Simulation summary

Within HSE, Ga_Zn (site 1 of 7) in MgO8Zn7 in R3m, no. 160 (1 of 21 replaced) (remark: doubtful) is found to have a calculated max. energy gap near EF of 1.195 eV.
Within GGA-PBEsol, the (010) facet of Co2Fe5Mn in Cmm2, no. 35 (thickness t = 5.9 Å) (remark: doubtful: the cells may be in different spin or electronic states, so their differences needn't come from the stated change) is found to have an E_surf of 2.85 J/m2.
Within r²SCAN, the (111) facet of In2NTi6 in Fm-3m, no. 225 (thickness t = 14.3 Å) is found to have a calculated energy gap of 0.00 eV.
The (001) surface of CaPtGe in P213 (6.4 Å film) was studied in GGA-PBEsol, where its density of states within about 0.2 eV of the Fermi energy equals 0.490 states/eV per atom.
Within r²SCAN, the (11-20) facet of BiF6Rb in R-3, no. 148 (thickness t = 7.8 Å) is found to have an E_surf of 0.12 J/m2.
Within r²SCAN, the (100) facet of AgLaPdSn2 in P4/nmm, no. 129 (thickness t = 4.6 Å) is found to have a work function φ of 4.17 eV.
Mn_Ni in GaNi2Sc3 in P4/mmm, no. 123 (1 of 8 replaced) was studied in TM, where its density of states within about 0.4 eV of the Fermi energy equals 0.664 states/eV per atom.
Within HSE, the (101) facet of Hf8Sn in I4/mmm, no. 139 (thickness t = 7.8 Å) is found to have a calculated energy gap of 0.00 eV.
Within r²SCAN, C_Si in Si3Ti5 in P63/mcm, no. 193 (x_C = 16.7%) is found to have a unit cell dimension a of 7.322 Å, a unit-cell edge length c of 5.072 Å, an avg. dopant–NN distance (11 neighbors) of 2.624 Å and a relative change in volume per atom of -4.383 %.
Within r²SCAN, Nb_Al in purple gold (Al2Au) (1 of 16 replaced) is found to have a unit cell dimension a of 6.035 Å, an avg. dopant–NN distance (4 neighbors) of 2.632 Å and a relative change in volume per atom of 1.213 %.
HgMgSe4Zn2 in Cm, no. 8 was studied in r2SCAN+D4, where its volume equals 24.9 Å^3/atom.
A two-dimensional structure of PtSe4Sn in C2/m, no. 12 (1 layer thick) was studied in HSE, where its calculated energy gap equals 1.58 eV.
Within rVV10, Si substituting for As (3-fold site) in As4Se3 in R-3m (1 in 28) is found to have a substitutional energy of 0.62 eV.
Within GGA-PBEsol, CrFrK2O4 in I-42m, no. 121 is found to have an elastic modulus C13 of 26.12 GPa, an elastic modulus C33 of 42.04 GPa, an elastic modulus C44 of 9.95 GPa, a largest local magnetic moment (spin contribution) of 0.761 μB, a Hill-averaged Poisson ratio of 0.363 and a speed of sound (longitudinal, polycrystalline) of 3.375 km s⁻¹.
Within GGA-PBEsol, a two-dimensional structure of Br6CdV2 is found to have an ionization potential (IP) of 4.53 eV.
Within GGA-PBEsol, the (100) facet of Ir3Zn in Imm2, no. 44 (thickness t = 6.8 Å) is found to have a density of states within about 0.2 eV of the Fermi energy of 1.111 states/eV per atom.
Lu substituting for Zr (site 1 of 4) in Zr5Te6 in P-3m1 (1 in 15) was studied in r²SCAN, where its unit cell dimension a equals 11.89 Å, its unit-cell edge length c equals 7.111 Å, its avg. dopant–NN distance (6 neighbors) equals 3.026 Å and its relative change in volume per atom equals 0.684 %.
Within r²SCAN, Co_Ni in NiY2Zn in Fm-3m, no. 225 (1 of 8 replaced) is found to have a substitutional energy of 0.67 eV.
Within HSE, CrO4Sr in Imma, no. 74 is found to have a ΔHf of -2.19 eV/atom. Experimentally, CrO4Sr (monoclinic, P21/c) has a formation enthalpy of -1435 kJ/mol.
Y_Li^{0} in tetragonal F4LiY (24-atom supercell, elemental reference states) was studied in GGA-PBEsol, where its energy of formation equals 3.32 eV.
The (100) facet of NiRh3 in I4/mmm, no. 139 (thickness t = 7.4 Å) was studied in GGA-PBEsol, where its magnetic moment per atom equals 0.00 μB/atom.
Within r2SCAN+SOC, a neutral As-on-Nb antisite (site 1 of 6) in TaNb3AsP3 in Cm (32-atom cell, from the pure elements) is found to have an energy of formation of 4.85 eV.
Within r2SCAN+rVV10, AgCr3O8 in P-1, no. 2 is found to have a largest local magnetic moment (spin contribution) of 2.394 μB.
Within PET-OMat-S (machine-learned potential), Co_Pd in InPd2SbZr2 in I-42d, no. 122 (1 of 8 replaced) is found to have a substitutional energy of 0.56 eV.